Calculated properties

r2SCAN+rVV10 predicts that TiAl(101) on a MnP-structured NiGe(210) substrate (remark: this method failed its lab check) has a work of separation of 2.84 J/m^2, an adhesion work (no more than twice the surface energy of the metal) of 2.84 J/m^2 and an equilibrium wetting angle θeq of 67 deg. r2SCAN+rVV10 gives Fd-3m LiZn(111) with a P-6m2 WC(10-11) overlayer a work of separation of 2.62 J/m^2, a shortest nearest-neighbor distance across the interface of 2.06 Å and a work function of the film minus that of the substrate of 1.27 eV. r2SCAN+rVV10 gives P63/mmc NbSe2(0001) with a Pm-3m Ti3AlN(100) overlayer a work of separation of 2.00 J/m^2, a shortest nearest-neighbor distance across the interface of 2.51 Å and a work function of the film minus that of the substrate of -1.76 eV. r2SCAN+rVV10 gives Cr(110) on a Mn5Si3-structured Ti5Si3(10−10) substrate a work of separation of 4.64 J/m^2, an adhesion work (no more than twice the surface energy of the metal) of 4.64 J/m^2, an equilibrium wetting angle θeq of 61 deg and a film–substrate separation of 1.88 Å. r2SCAN+rVV10 gives Fm-3m Mg2Si(110) with a P63mc CdS(10-10) overlayer a work of separation of 0.80 J/m^2, a shortest nearest-neighbor distance across the interface of 2.23 Å and a potential step due to the interface dipole of 0.96 eV. r2SCAN+rVV10 gives Pb(111) on a δ-MoN-structured MoN(10−11) substrate a work of separation of 1.71 J/m^2, an adhesion work (no more than twice the surface energy of the metal) of 0.93 J/m^2, an equilibrium wetting angle θeq of 0 deg and a film–substrate separation of 2.27 Å. r2SCAN+rVV10 gives P4/mmm TiAl(101) with a P4/mmm PdHg(110) overlayer a work of separation of 2.89 J/m^2, a shortest nearest-neighbor distance across the interface of 2.43 Å and a work function of the film minus that of the substrate of 0.12 eV. r2SCAN+rVV10 gives P-4m2 CdZnTe2(100) [zincblende (110)] with a R-3m NaInS2(10-14) overlayer a work of separation of 0.28 J/m^2, a shortest nearest-neighbor distance across the interface of 2.72 Å and a potential step due to the interface dipole of -1.04 eV.